DFT results

Si(OEt)4 adsorbed on fluorinated rutile SnO2(110), with 4.7 terminal F and 4.7 bridging F per nm², intact molecule, surface coverage 0.78 nm^-2
functional: r²SCAN+rVV10
remark: not checked against measurements; the gap nearly closes, so it's sensitive to the cell and method; depends on the slab's thickness
adsorption energy (negative if bound): -0.90 eV

bixbyite In₂O₃ (Ia3̄, #206), (Vac_In–Mo_In) defect complex, charge +1, spin 1/2, on the In site with 6 O at a mean 2.18 Å and the In site with 6 O at a mean 2.19 Å, about C1 symmetry, nucleus: Mo with 6 O at 1.75 to 2.20 Å, part of the defect, 5.45 Å from the atom with the most spin
functional: DD-PBE0 on HSE06 geometries
remark: this charge is never the stable one
Voronoi atomic spin population ρ: 0.000 electrons

bare alpha-Al₂O₃ (11̄02), S atom (bonded to H and C, and to Al of the surface; donating an H bond to O) of intact adsorbed EtSH, 0.82 nm⁻² coverage
functional: r²SCAN on r²SCAN+rVV10 geometries
remark: at best metastable, as a reacted form is lower
Q_Bader of S (ground state): -0.33 e
Bader atomic charge q(S) in the core-hole final state, hole charge counted: -0.21 e
gain in QTAIM electron population of the adsorbate due to the core hole (exaggerates the charge transfer): 0.21

SiCl₄(ads) → SiCl₃(ads) + Cl(ads) on Mo₃Si(110) (Si termination, O precoverage 8.9 nm⁻²), A = 1.35 nm²
functional: r²SCAN+rVV10//rev-vdW-DF2
remark: the same calculation in rev-vdW-DF2 missed its lab check on clean surfaces' barriers; the layer has a lower arrangement that the search missed; the layer rearranges into a higher form than its reference, and a lower one may exist
activation energy from the adsorbed reactant: 1.31 eV
energy of the activated complex relative to the reactant in the gas phase: 0.80 eV

monoclinic ZrO₂, Tc_Zr, spin magnetic moments of 1 and 0 μB in charge states -4 and -5, respectively
functional: DFT-HSE06
remark: one charge is never the lowest (negative U)
(4−/5−) charge transition level above the VBM: 4.82 eV
(4−/5−) charge transition level below the CBM: 0.47 eV

organosilicate glass (SiCOH) with 25% of the bridging O atoms replaced by CH₂ (Si₃₂C₁₆O₄₈H₃₂ supercell), reaction Si-O + H2S → Si-SH + H-O of one molecule with one Si-O bond, minimum from a search over such bonds
functional: PBE0-D3(BJ) on r²SCAN+rVV10 geometries
remark: the same calculation in r2SCAN+rVV10 missed its lab check on reaction energies; the glass is a bond-switching model
energy change on reaction, starting from the free gas and the gas-free glass (negative when favoured): 0.26 eV

amorphous In-Ga-Zn oxide (In:Ga:Zn = 2:1:2), O atom (bonded to 1 In, 1 Ga and 1 Zn; 2.99 Å from the defect) at interstitial H (charge +1; as a hydroxyl; nearest metals Zn at 2.5 Å, Zn at 2.5 Å, Ga at 2.5 Å, In at 2.7 Å and In at 3.2 Å)
functional: HSE06 on r²SCAN geometries
remark: such values missed their lab check; a learned potential made the glass
C_Q(¹⁷O): 4.22 MHz

otherwise passivated Si(001)-(2×1):H surface, reaction Ga(CH3)2* + H* → GaCH3* + CH4(g) (elimination from an adsorbed fragment; the group's CH3 leaves with the other site's H, and its Ga atom bonds to that site) at neighbouring atoms of two dimers in one row (Si-Ga(CH3)2 and Si-H), simulation cell of area 2.36 nm²
functional: r²SCAN+rVV10
out-of-plane dipole moment change per cell from the starting surface to the transition state (outward positive): 0.20 e Å
Hirshfeld charge on the reacting Si atom in the transition state: -0.03 e
Hirshfeld charge on the reacting H atom in the transition state: 0.00 e
Hirshfeld charge on the reacting Ga atom in the transition state: 0.31 e
Hirshfeld charge on the reacting C atom in the transition state: -0.17 e
reaction-induced change in the cell's outward surface dipole, with any gaseous byproduct removed, relative to the surface before the step: -0.02 e Å

Fe-doped layered hexagonal AlN (8.33% of cation sites, layers held flat), σ = 0, single SQS configuration, Al₄₄Fe₄N₄₈
functional: r²SCAN+rVV10
remark: not checked against measurements
a-axis length: 3.301 Å
lattice constant c: 4.158 Å

first intermediate in the aqueous cleavage of the Si-O bond of Si(OH)2F-OH by H2F3⁻, 3 further explicit waters, etchant at 1 mol/L, associative path; at this point: adduct
functional: B3LYP-D4/C-PCM
Si–O distance to the leaving group: 1.690 Å

non-crystalline In–Ga–Zn oxide with [In]:[Ga]:[Zn] = 4:1:1, Zn atom (neighbours O at 1.90, 1.98 and 2.12 Å; H at 1.75 Å; nearest metal In at 3.04 Å; 1.75 Å from the defect) at interstitial H (charge -1; as H on metal; nearest metals Zn at 1.8 Å, In at 1.8 Å, Zn at 3.2 Å, Ga at 3.4 Å and Ga at 3.7 Å)
functional: HSE06 ΔSCF on r²SCAN geometries
remark: not checked against measurements; a learned potential made the glass; usually not the lowest form at this charge; includes a lasting rearrangement of the glass; without the cell's charged background, about 0.2 eV higher per unit of positive charge
Zn 2p binding energy relative to the average for zinc in the defect-free film: -0.03 eV

(1̄11)-oriented monoclinic HfO₂ after surface hydroxylation (2.3 × 10¹⁴ terminal and 2.3 × 10¹⁴ bridging OH groups/cm²), surface O atom (bonded to 3 Hf, and to Ti of the adsorbate; 1.2 Å below the adsorbate-free surface's top heavy atom) beside intact adsorbed Ti(OiPr)4, 0.57 nm⁻² coverage
functional: r²SCAN on r²SCAN+rVV10 geometries
Q_Bader of O (ground state): -1.33 e
Bader atomic charge q(O) in the core-hole final state, hole charge counted: -0.82 e

RhSi (Pnma, #62), iodine trapped by the silicon vacancy, I adjacent to 6 Rh and 4 Si, including the cost of creating the Si vacancy, relative to gas-phase I2 and pure silicon
functional: r²SCAN+rVV10 on rescaled r²SCAN geometries
remark: not checked against measurements
solution energy without ZPE correction: 3.53 eV
solution energy E_sol with r²SCAN ZPE: 3.56 eV

the gas-phase protolysis Al(CH3)F2 + HF → AlF3 + CH4
functional: r²SCAN-D4//ωB97X-D3(BJ)
remark: the same calculation in ωB97M-V missed its lab check on activation energies
activation enthalpy ΔH‡ at 298 K for the singlet pathway from isolated reactants: -40.8 kJ mol⁻¹

antipolar orthorhombic (Pbca) ZrO₂ doped with 12.5 cat.% Ho, charge-compensated by oxygen vacancies on 3.12% of the O sites, σ = 0, single SQS configuration, Zr₂₈Ho₄O₆₂
functional: DFT-r2SCAN
remark: not checked against measurements; a more distorted form of the stress-free polar phase is lower
energy relative to the polar o-phase (Pca2_1): -14.8 meV per formula unit

gaseous Pd(OH)(Me-amd), name: (N,N'-dimethylacetamidinato)(hydroxo)palladium
functional: ωB97M-V//ωB97X-D3(BJ)
weight of N-centered 2p orbitals in the vertical-ionization hole orbital: 69 %
weight of Pd-centered 4d orbitals in the vertical-ionization hole orbital: 16 %
weight of H-centered 1s orbitals in the vertical-ionization hole orbital: 8 %
RMS radius of the orbital vacated by vertical ionization: 1.8 Å

sinoite (Si₂N₂O), B_Si, spin magnetic moments of 1 and 0 μB in charge states 0 and -1, respectively
functional: DFT-HSE06
remark: such energies were too low in their lab check
vertical luminescence energy for conduction-band electron capture, initial defect charge 0: 4.46 eV
vertical photoionisation energy for electron release from charge state -1: 6.24 eV
vertical transition energy for radiative hole capture, initial charge state -1: 0.35 eV
vertical absorption energy for exciting a valence band electron to the defect at charge 0: 2.14 eV

amorphous In-Ga oxide (In:Ga = 2:1), H atom (neighbours In at 1.73 Å (which has 4 O); nearest O at 2.26 and 2.67 Å; H at 1.287 Å) at two interstitial H from a split H2 (charge 0; as one H on metal and a hydroxyl; the metals nearest to either H are In at 1.7 Å, Ga at 2.5 Å, In at 2.7 Å, In at 2.8 Å and In at 3.0 Å)
functional: DFT-r2SCAN
remark: such values missed their lab check, which had only other elements; a learned potential made the glass
²H QCC (C_Q): 0.070 MHz
EFG tensor asymmetry: 0.23

4H-SiC (P63mc), B on Si's site next to Mg on Si's site, 4H polytype, charge -1, spin 1, on the quasi-cubic site of Si and the quasi-cubic site of Si, about C1 symmetry, nucleus: Si with 4 C at 1.88 to 1.90 Å, 1.88 Å from the atom with the most spin
functional: DFT-HSE06
remark: the ground state is unsure
Voronoi atomic spin population ρ: 0.006 electrons
s-orbital spin population in the atom's PAW sphere: -0.004 electrons
p-orbital spin population in the atom's PAW sphere: -0.006 electrons
d-projected spin magnetization within the atom's PAW sphere: 0.011 electrons

SiH₃SiH₂(ads) on Rh(211) with an initial acetylacetonate coverage of 1.7 per nm², 1.78 nm² cell, acac: acetylacetonate
functional: optB88-vdW//rev-vdW-DF2
remark: the same calculation in rev-vdW-DF2 missed its lab check on clean surfaces
formation energy (reference species: SiH₄(g), H₂(g)): -1.60 eV

elementary step NH₃* → NH₂* + H* on Ir(211) precovered with 1.6 cyclopentadienyl groups per nm², A = 1.82 nm²
functional: RPBE//rev-vdW-DF2
activation energy from the adsorbed reactant: 1.02 eV
reverse activation energy relative to the separately adsorbed products: 1.62 eV

amorphous SiO₂ with 4.1×10¹⁴ OH/cm², reaction O-H* + O-Ni(C5H5)* → (O)2Ni* + CpH (later ligand exchange; following O-H* + NiCp2 → O-Ni(C5H5)* + CpH; the grafted Ni is bonded to one O and one OH of the surface), surface supercell of 1.45 nm²
functional: ωB97M-V//r²SCAN+rVV10
remark: not checked against measurements; one patch of a glass that a learned potential made
reaction energy to the separated products: 1.94 eV
ΔE(ads. products), pre-desorption reaction energy: 0.73 eV
desorption energy E_des (gaseous product): 1.21 eV

Hf(NH₂)F₃* dissociation into HfF₃* and NH₂* on the Hf/N-terminated HfN(100) surface
functional: RPBE//rev-vdW-DF2
remark: this method puts whole depositions too far uphill
reaction energy at infinite separation of the adsorbed species: 0.68 eV

lone niobium adatom on suspended monolayer 1H-MoSe₂ with one Mo and three of its coordinating Se atoms missing, cut from the upper surface, deposited from above, final relaxed position
functional: r²SCAN+rVV10
remark: this method missed its lab check
signed height from the midplane of the layer, positive above: 0.28 Å

ring opening of SiH₂(SiH₂)₅ at the SiH₂-SiH₂ Si-Si bond by aqueous F⁻, a cluster model of amorphous silicon, 3 additional explicit water molecules, 1 M etchant, associative pathway, not the lowest path found
functional: ωB97M-V/SMD//B3LYP-D4
remark: this method missed its lab check; rough, as a constrained structure stands in for a saddle
effective activation Gibbs energy at 25 °C (maximum rise above the lowest preceding minimum, reactants included): 93.1 kJ mol⁻¹

Al(acac)(CH3)2 adsorbed on Al-terminated Ni2Al3(10-11), acac: acetylacetonate
functional: r²SCAN+rVV10//rev-vdW-DF2
remark: the same calculation in rev-vdW-DF2 missed its lab check on binding energies
ΔG_ads (harmonic approximation, 200 °C, 10 Pa): -1.36 eV
ΔG_ads (harmonic approximation, 300 °C, 10 Pa): -1.03 eV
ΔG_ads (harmonic approximation, 400 °C, 10 Pa): -0.70 eV

rutile GeO₂ (P4₂/mnm, #136), Zn_Ge, total magnetic moment 2 μB for q = 0 and 1 μB for q = -1, metastable configuration at q = 0
functional: DD-r²SCAN + one-dimensional multiphonon theory with HSE06 coupling
remark: a lower electronic state was found; a real capture probably passes through an excited state; from an extrapolated curve; near or past the s-wave limit, so it only shows fast capture; such values missed their lab check badly, and real capture can be far faster
hole-capture cross section of the -1 charge state at 300 K, direct multiphonon process: 1.1e-12 cm²

P2O5-SiO2 glass with an atomic ratio Si:P of 8:1 (model composition Si₃₂P₄O₇₄), reaction P-O + CH3OH → P-OCH3 + H-O of one molecule with one P-O bond, one site picked for a low-lying product, d(P–O) = 1.59 Å, ∠P–O–P = 132°, attacked P bound to 4 O, leaving O to 2 P
functional: PBE0-D3(BJ) on r²SCAN+rVV10 geometries
remark: the glass is a bond-switching model; the highest of 2 saddles; the H passes by way of another atom; a higher saddle may lie on the way
computed zone-centre energy gap of the cell at the reaction's saddle point: 7.26 eV

GaF₃(011̄2) surface at its five-coordinated site, top Ga atom (originally bonded to 5 F) carrying 1 CF3COO (the surface has 1 F fewer), cell area 2.01 nm²
functional: r²SCAN+rVV10
atomic charge of Ga from Bader analysis: 2.23 e
total net charge on the ligands (Bader): -0.65 e
displacement of the Ga atom away from the surface: 0.19 Å
shortest bond distance from the Ga atom to the surface: 1.87 Å
number of remaining Ga–surface bonds: 5

rutile TiO₂ (P4₂/mnm, #136), Ru_Ti, charge 0, spin 1, about D2h symmetry, nucleus: Ru with 6 O at 1.94 to 2.00 Å, part of the defect and with the most spin
functional: DD-PBE0 on HSE06 geometries
Voronoi atomic spin population ρ: 1.440 electrons

van der Waals stack of 3 WS₂ monolayers in an AbA–BaB–AbA arrangement, stacking listed bottom to top, anions in uppercase
functional: optB86b-vdW
remark: not checked against measurements; this method probably binds layers somewhat too strongly
interlayer binding energy E_b per interface: 25.30 meV/Å^2

clean cubic TaN(100) in a distorted geometry, Si atom (in SiH2; bonded to 2 H, and to N of the surface) of reacted SiH3Cl (split into SiH2 (on N and Ta), H (on Ta) and Cl (on Ta)), 0.65 nm⁻² coverage
functional: RPBE ΔSCF on r²SCAN+rVV10 geometries
remark: not checked against measurements; the thin slab distorts; the surface is metastable, as it has a lower form; the slab is probably too thin, so it may be 0.4 eV off; other products may be lower
vacuum-referenced Si 2p3/2 BE shift (adsorbate-free substrate's work function added) from the gas-phase SiH₃Cl value for Si with bonds to 3 H and Cl: -4.25 eV